Calculated properties

GaAlSb2 (space group P-4m2), K on Al's site, an ordered alloy, with the pure elements as reservoirs
functional: HSE06
remark: not checked against measurements
defect formation energy E^f for a mid-gap Fermi level: 2.79 eV
most stable charge state with the Fermi level at midgap: -1 e
defect formation energy of the 0 charge state for EF at the valence band edge: 3.01 eV
defect formation energy of the -1 charge state for EF at the valence band edge: 3.33 eV
defect formation energy of the -2 charge state for EF at the valence band edge: 3.91 eV

GaAl3P4 (space group P-43m), interstitial Ru, an ordered alloy, with the pure elements as reservoirs
functional: rev-vdW-DF2 with HSE06 band edges
remark: a lower state may be missing; not checked against measurements
defect formation energy E^f for a mid-gap Fermi level: 2.54 eV
most stable charge state with the Fermi level at midgap: 1 e

rhombohedral LaAlO3 (space group R-3c, rhombohedral), Pt dopant on a La site, Δμi = 0 for all elements, relative to the elemental phases
functional: r2SCAN with HSE06 band edges
remark: not checked against measurements
defect formation energy E^f for a mid-gap Fermi level: 11.16 eV
most stable charge state with the Fermi level at midgap: -1 e

MgZn7Se8 (space group F-43m, cubic), Sr dopant on a Zn site, chemically ordered alloy, 4b position with a first shell of 4 Se at a mean radius of 2.47 Å, each μ fixed at its elemental-phase value
functional: HSE06
remark: not checked against measurements
defect formation energy E^f for a mid-gap Fermi level: -1.13 eV
most stable charge state with the Fermi level at midgap: 0.00 e
defect formation energy of the 0 charge state for EF at the valence band edge: -1.13 eV

Bi3SbTe6 (space group R-3m, rhombohedral), interstitial As, ordered phase of the alloy, optimal growth conditions for incorporation, As chemical potential 0 eV relative to its elemental reference
functional: r2SCAN+rVV10 with HSE06 band edges
remark: a lower state may be missing; not checked against measurements
defect formation energy E^f for a mid-gap Fermi level: 1.74 eV

InAlP2 (space group P-4m2, tetragonal), Li dopant on an In site, Δμi = 0 for all elements, relative to the elemental phases
functional: r2SCAN with HSE06 band edges
remark: not checked against measurements
defect formation energy E^f for a mid-gap Fermi level: 0.85 eV
most stable charge state with the Fermi level at midgap: -2 e

InAl3As4 (space group P-43m, cubic), Cl dopant on an As site, ordered alloy, elemental reference states for all atomic chemical potentials
functional: r2SCAN with HSE06 band edges
remark: not checked against measurements
defect formation energy E^f for a mid-gap Fermi level: 0.94 eV
most stable charge state with the Fermi level at midgap: 2 e

ScAl7N8 (space group Cm, monoclinic), interstitial Li, ordered alloy, elemental reference states for all atomic chemical potentials
functional: rev-vdW-DF2 with HSE06 band edges
remark: a lower state may be missing; not checked against measurements
defect formation energy E^f for a mid-gap Fermi level: 0.66 eV
most stable charge state with the Fermi level at midgap: 1 e

MgAl2O4 spinel (space group Fd-3m), Cd on Mg's site, with the pure elements as reservoirs
functional: rev-vdW-DF2 with HSE06 band edges
remark: not checked against measurements
defect formation energy E^f for a mid-gap Fermi level: 4.21 eV
most stable charge state with the Fermi level at midgap: 0.00 e

rock-salt PbSe, interstitial Ar, Δμi = 0 for all elements, relative to the elemental phases
functional: HSE06
remark: a lower state may be missing; not checked against measurements
defect formation energy E^f for a mid-gap Fermi level: 3.33 eV
most stable charge state with the Fermi level at midgap: 0.00 e
defect formation energy of the 0 charge state for EF at the valence band edge: 3.33 eV

zinc-blende GaP (space group F-43m), Br on P's site, with the pure elements as reservoirs
functional: r2SCAN with HSE06 band edges
remark: not checked against measurements
defect formation energy E^f for a mid-gap Fermi level: 1.83 eV
most stable charge state with the Fermi level at midgap: 2 e

Mg3CdTe4 (space group P-43m, cubic), C dopant on a Mg site, ordered alloy, elemental reference states for all atomic chemical potentials
functional: HSE06
remark: not checked against measurements
defect formation energy E^f for a mid-gap Fermi level: 7.35 eV
most stable charge state with the Fermi level at midgap: 0.00 e
defect formation energy of the +2 charge state for EF at the valence band edge: 5.57 eV
defect formation energy of the +1 charge state for EF at the valence band edge: 6.27 eV
defect formation energy of the 0 charge state for EF at the valence band edge: 7.35 eV
defect formation energy of the -1 charge state for EF at the valence band edge: 9.44 eV

luzonite Ga3AlAs4, I dopant on an As site, ordered alloy, elemental reference states for all atomic chemical potentials
functional: r2SCAN with HSE06 band edges
remark: not checked against measurements
defect formation energy E^f for a mid-gap Fermi level: 1.93 eV
most stable charge state with the Fermi level at midgap: 2 e

orthorhombic Sb2S3, Au dopant on a Sb site, Wyckoff 4c, CN = 6 (S), d_avg = 2.84 Å, μi = μi(elemental phase)
functional: HSE06
remark: not checked against measurements
defect formation energy E^f for a mid-gap Fermi level: 1.05 eV
most stable charge state with the Fermi level at midgap: -2 e
defect formation energy of the +2 charge state for EF at the valence band edge: 0.66 eV
defect formation energy of the 0 charge state for EF at the valence band edge: 1.35 eV
defect formation energy of the -2 charge state for EF at the valence band edge: 2.89 eV

2H-MoTe2 (space group P63/mmc), Bi on Mo's site, with the pure elements as reservoirs
functional: r2SCAN+rVV10 with HSE06 band edges
remark: not checked against measurements
defect formation energy E^f for a mid-gap Fermi level: 3.67 eV
most stable charge state with the Fermi level at midgap: 0.00 e

Pb2ZrTiO6 (space group R3m, rhombohedral), Be dopant on a Zr site, Δμi = 0 for all elements, relative to the elemental phases
functional: HSE06
remark: a hybrid suits this metal reservoir poorly; not checked against measurements
defect formation energy E^f for a mid-gap Fermi level: 3.84 eV
most stable charge state with the Fermi level at midgap: -2 e
defect formation energy of the 0 charge state for EF at the valence band edge: 6.69 eV
defect formation energy of the -2 charge state for EF at the valence band edge: 7.76 eV

cubic ZnS, interstitial Si, Δμi = 0 for all elements, relative to the elemental phases
functional: rev-vdW-DF2 with HSE06 band edges
remark: a lower state may be missing; the guest may have taken a host atom's site; not checked against measurements
defect formation energy E^f for a mid-gap Fermi level: 4.28 eV
most stable charge state with the Fermi level at midgap: 2 e

InAl3P4 (space group P-43m, cubic), Co dopant on an Al site, ordered alloy, elemental reference states for all atomic chemical potentials
functional: r2SCAN with HSE06 band edges
remark: not checked against measurements
defect formation energy E^f for a mid-gap Fermi level: 1.99 eV
most stable charge state with the Fermi level at midgap: -1 e

wurtzite CdSe (space group P63mc, hexagonal), Be dopant on a Cd site, Δμi = 0 for all elements, relative to the elemental phases
functional: r2SCAN+rVV10 with HSE06 band edges
remark: not checked against measurements
defect formation energy E^f for a mid-gap Fermi level: -0.01 eV
most stable charge state with the Fermi level at midgap: 0.00 e

LiNbO3-type LiTaO3, Co dopant on a Li site, Δμi = 0 for all elements, relative to the elemental phases
functional: HSE06
remark: a hybrid suits this metal reservoir poorly; not checked against measurements
defect formation energy E^f for a mid-gap Fermi level: 0.88 eV
most stable charge state with the Fermi level at midgap: 1 e
defect formation energy of the +4 charge state for EF at the valence band edge: -5.10 eV
defect formation energy of the +3 charge state for EF at the valence band edge: -4.69 eV
defect formation energy of the +2 charge state for EF at the valence band edge: -3.74 eV
defect formation energy of the +1 charge state for EF at the valence band edge: -1.83 eV

rhombohedral BaTiO3 (space group R3m, rhombohedral), Mn dopant on a Ba site, Δμi = 0 for all elements, relative to the elemental phases
functional: r2SCAN with HSE06 band edges
remark: not checked against measurements
defect formation energy E^f for a mid-gap Fermi level: 3.61 eV
most stable charge state with the Fermi level at midgap: 1 e